DFT results

Calculations on LaMg₅Sb₉Se₉S₁₁ (P1, #1) with r2SCAN with the gap of HSE06, with independent particles yield a maximum principal index of refraction at λ = 1310 nm of 2.96. Calculations on YSb₃S₆ (Pmn2₁, #31) (gap: HSE06, wavelength: 1310, height: 262) with r2SCAN with the gap of HSE06, with independent particles yield a maximum principal index of refraction at λ = 1310 nm of 3.42. With r2SCAN with the gap of HSE06, with independent particles, we obtain for wurtzite-stannite Cu₂MgSiSe₄ a maximum principal index of refraction at λ = 1310 nm of 2.58. Calculations on GaAl₄Sb₅ (I4̄, #82) with r2SCAN with the gap of HSE06, with independent particles yield a maximum principal index of refraction at λ = 1310 nm of 3.35.